First-principles data

## silicon (111), monolayer chlorine-terminated (one Cl per top Si atom), after 0.9 Cl per nm² are replaced by fluorine, reaction Cl(surface) + 1/2 F2(g) → F(surface) + 1/2 Cl2(g), 1.15 nm² supercell
r2SCAN+rVV10 results
remark: this method missed its lab check on metals
coverage-averaged reaction energy, 0 → this coverage: -2.04 eV

## initially bare monoclinic HfO2(-111), after replacing 0.8 O per nm² by 2 Br each, reaction O(surface) + 2 HBr(g) → 2 Br(surface) + H2O(g), 1.31 nm² cell
RPA@PBEsol//r2SCAN+rVV10 results
remark: not checked against measurements
coverage-averaged reaction energy, 0 → this coverage: -2.29 eV

## initially clean Cu(111) after adsorption of 4.6 N atoms per nm², reaction NH3(g) → N(surface) + 3/2 H2(g), 0.66 nm² supercell
r2SCAN+rVV10 results
remark: this method missed its lab check; a rebuilt layer, which a real surface needn't reach
coverage-averaged reaction energy, 0 → this coverage: 1.91 eV

## initially adsorbate-free β-Si₃N₄(0001) surface in a rearranged configuration, with N atoms replaced at an areal density of 4.0 nm⁻², each by 3 Cl, reaction N(surface) + 3/2 Cl2(g) → 3 Cl(surface) + 1/2 N2(g), 1.50 nm² supercell
rev-vdW-DF2//r2SCAN+rVV10 results
remark: not checked against measurements; a rebuilt layer, which a real surface needn't reach; its edge-sharing tetrahedra may be unusually reactive
coverage-averaged reaction energy, 0 → this coverage: -5.19 eV

## initially clean Al(111) after adsorption of 29.0 O atoms per nm², reaction O(g) → O(surface), 0.83 nm² supercell
rev-vdW-DF2//r2SCAN+rVV10 results
remark: r2SCAN+rVV10 missed its lab check; a rebuilt layer, which a real surface needn't reach
coverage-averaged reaction energy, 0 → this coverage: -8.14 eV